formula; symmetry; system; functional; remark; result
MgZnCdBeSe4; I-4; -; GW (G₀W₀@r2SCAN); -; calculated smallest direct gap 3.265 eV
tetragonal ordered In0.4Al0.6Sb; I-4m2; -; r2SCAN; -; V/N 31.7 Å3/atom
Sr2MnSnO6; I4/m; +2.4% biaxial strain in the (001) plane; HSE06; -; "a 5.640 Å; c 7.777 Å; theoretical density 5.972 g/cm^3; avg. NN distance rNN 2.065 Å; shortest O–neighbor distance in the first coordination shell 1.874 Å; maximum distance from O to its first-shell neighbors 2.076 Å"
tetragonal Cs4OI2; I4/mmm; -; PBEsol; without LO-TO splitting; highest phonon wavenumber at q = 0 (without LO–TO splitting) 208 cm-1
rhombohedral YNiAuZn; R3m; +1.5% (0001) biaxial strain; HSE06; -; "density of electronic states g(E) within roughly 0.2 eV on either side of the Fermi level 0.459 states/eV per atom; mean carrier speed at the Fermi energy 6.626 10⁵ m/s; energy relative to the unstrained structure 3.892 meV/atom; avg. in-plane stress (+ = tension) 2.212 GPa"
tetragonal Al2CO; P-4m2; +1% (001) biaxial strain; r2SCAN; -; "lowest q = 0 optical phonon frequency ν_opt (minus sign if imaginary) 313.3 cm-1; isotropic average of the lattice thermal conductivity tensor at 300 K 49.80 W/(m K); in-plane (⊥ c) lattice thermal conductivity at 300 K 57.08 W/(m K); κL,c(300 K) 35.23 W/(m K); lattice thermal conductivity (κxx + κyy + κzz)/3 at 300 K with one isotope per element 49.90 W/(m K)"
Cs2SnCl5I; I4mm; -; N12; -; formation enthalpy -1.39 eV/atom
cubic SrAg4In; F-43m; in the SrPt4In lattice; HISS+SOC; -; calculated VBM–CBM gap 0.00 eV
Hg3ZnS4; R3m; -; Stillinger-Weber (force field); -; "elastic constant C44 23.27 GPa; Poisson's ratio νH in the Hill approximation 0.348; polycrystalline longitudinal sound velocity 4.046 km s⁻¹; S-wave velocity of the polycrystalline material 1.955 km s⁻¹; θD from the mean sound velocity 227.8 K"
MgZn4Se3Te2; R3m; +2% biaxial strain in the (0001) plane, other dimensions held; HSE06; -; calculated VBM–CBM gap 1.49 eV
orthorhombic In4NAs3; Pmm2; -; HSE03+SOC; -; V/N 24.7 Å3/atom
tetragonal Hf3ZrC2N2; P4/mmm; -; MS0; -; formation enthalpy -1.42 eV/atom
rhombohedral AgGeP; R3m; -; r2SCAN; -; electron band mass 0.19 m0
hexagonal Hf2TlN; P63/mmc; -; PBEsol; -; "density of electronic states g(E) within roughly 0.2 eV on either side of the Fermi level 0.381 states/eV per atom; Hill shear modulus 84.97 GPa; Hill-averaged Young's modulus 215.3 GPa; elastic constant C11 272.1 GPa; elastic constant C12 81.69 GPa; elastic constant C13 109.7 GPa"
rhombohedral Mg7S2Se3Te2; R3m; +2% (0001) biaxial strain, out-of-plane dimension fixed; PBEsol; -; calculated VBM–CBM gap 1.32 eV
tetragonal CaPt2GaGe; I4mm; -; HSE06; -; calculated VBM–CBM gap 0.00 eV